First-principles data

PBEsol on HSE06 geometries gives interstitial H (charge -1; 5.2 Å into the amorphous HfO2 from the interface; nearest its centre are H at 0.0 Å, Hf at 2.0 Å and Hf at 2.1 Å) in a stack of amorphous HfO₂/amorphous SiO₂ heterostructure (remark: atoms' shifts narrowly missed their lab check; one small model of the interface; includes a wider rearrangement of the stack) a defect-induced initial-state O 1s core-level shift for one atom 3.3 Å from the defect center of -0.03 eV, a defect-induced initial-state O 1s core-level shift for one atom 3.6 Å from the defect center of -0.28 eV, a defect-induced initial-state O 1s core-level shift for one atom 3.7 Å from the defect center of -0.20 eV and a defect-induced initial-state Hf 4f core-level shift for one atom 3.8 Å from the defect center of 0.00 eV.
ωB97X-D3(BJ) predicts that the transition state of the gas-phase protolysis SiH(N(CH3)2)(OCH3)2 + CH3OH → Si(N(CH3)2)(OCH3)3 + H2 (singlet PES) has an interatomic distance R(Si-H) of the cleaving bond of 1.79 Å, a Mayer bond order of the breaking Si–H bond of 0.47, an interatomic distance R(H-O) of the cleaving bond of 1.13 Å, a Mayer bond order of the breaking H–O bond of 0.52, a Si···O separation in the nascent bond of 1.86 Å and a Mayer bond order of the forming Si-O bond of 0.65.